First-principles data

HSE12s run on Al5Sb3Se3 (Pmm2) finished: computed band gap E_g = 1.43 eV